Computed values

With DFT (r2SCAN), we obtain for Ga2SeO6 (P42/mnm) a mean Bader basin volume (Ga) of 6.8 Å³, a mean Bader basin volume (Se) of 6.3 Å³ and a mean Bader basin volume (O) of 11.1 Å³.
With r2SCAN+rVV10, we obtain for TaTe$_{2}$Br$_{6}$ (P-1) a mean Bader basin volume (Ta) of 12.2 Å³, a mean Bader basin volume (Te) of 35.3 Å³ and a mean Bader basin volume (Br) of 35.0 Å³.
With DFT (r2SCAN), we obtain for Rb2IrNb3O12 (R-3m) a mean Bader basin volume (Rb) of 30.0 Å³, a mean Bader basin volume (Ir) of 10.0 Å³, a mean Bader basin volume (Nb) of 8.9 Å³ and a mean Bader basin volume (O) of 15.2 Å³.
Calculations on La$_{4}$MgPt (F-43m) with DFT (r2SCAN) yield a mean Bader basin volume (La) of 31.5 Å³, a mean Bader basin volume (Mg) of 31.3 Å³ and a mean Bader basin volume (Pt) of 33.8 Å³.
With DFT (r2SCAN), we obtain for Ta$_{5}$Nb$_{3}$ (P4/mmm) a mean Bader basin volume (Ta) of 18.6 Å³ and a mean Bader basin volume (Nb) of 17.2 Å³.
Calculations on LaNbRuGe2 (I-4m2) with DFT (r2SCAN) yield a mean Bader basin volume (La) of 21.6 Å³, a mean Bader basin volume (Nb) of 15.7 Å³, a mean Bader basin volume (Ru) of 20.9 Å³ and a mean Bader basin volume (Ge) of 20.3 Å³.
With DFT (r2SCAN), we obtain for AgBiVO$_{5}$ (C2/c) a mean Bader basin volume (Ag) of 20.4 Å³, a mean Bader basin volume (Bi) of 14.9 Å³, a mean Bader basin volume (V) of 7.6 Å³ and a mean Bader basin volume (O) of 15.5 Å³.
Calculations on BaGaAs$_{2}$ (C2/c) with r2SCAN+rVV10 yield a mean Bader basin volume (Ba) of 29.6 Å³, a mean Bader basin volume (Ga) of 16.7 Å³ and a mean Bader basin volume (As) of 32.0 Å³.
With DFT (r2SCAN), we obtain for Zr$_{2}$Ni$_{5}$Rh (Pbam) a mean Bader basin volume (Zr) of 12.0 Å³, a mean Bader basin volume (Ni) of 13.0 Å³ and a mean Bader basin volume (Rh) of 16.9 Å³.
With DFT (r2SCAN), we obtain for Mg$_{2}$PtSi (P6$_{3}$/mmc) a mean Bader basin volume (Mg) of 6.1 Å³, a mean Bader basin volume (Pt) of 35.7 Å³ and a mean Bader basin volume (Si) of 19.5 Å³.
Calculations on layered perovskite K$_{2}$SrTa$_{2}$O$_{7}$ with DFT (r2SCAN) yield a mean Bader basin volume (K) of 19.1 Å³, a mean Bader basin volume (Sr) of 15.7 Å³, a mean Bader basin volume (Ta) of 9.0 Å³ and a mean Bader basin volume (O) of 14.4 Å³.
With DFT (r2SCAN), we obtain for MgTiNi$_{2}$Sb$_{2}$ (I-42d) a mean Bader basin volume (Mg) of 5.8 Å³, a mean Bader basin volume (Ti) of 11.1 Å³, a mean Bader basin volume (Ni) of 16.8 Å³ and a mean Bader basin volume (Sb) of 27.6 Å³.
With r2SCAN+U, we obtain for NaCuRhCl6 (C2/c) a mean Bader basin volume (Na) of 9.6 Å³, a mean Bader basin volume (Cu) of 10.5 Å³, a mean Bader basin volume (Rh) of 13.2 Å³ and a mean Bader basin volume (Cl) of 28.0 Å³.
Calculations on SrThBr$_{6}$ (Pmma) with r2SCAN+rVV10 yield a mean Bader basin volume (Sr) of 19.0 Å³, a mean Bader basin volume (Th) of 20.6 Å³ and a mean Bader basin volume (Br) of 33.1 Å³.
With DFT (r2SCAN), we obtain for ScIn2F6 (P-1) a mean Bader basin volume (Sc) of 8.0 Å³, a mean Bader basin volume (In) of 22.1 Å³ and a mean Bader basin volume (F) of 14.6 Å³.
With r2SCAN+rVV10, we obtain for RbP$_{7}$ (Pbcm) a mean Bader basin volume (Rb) of 28.6 Å³ and a mean Bader basin volume (P) of 24.1 Å³.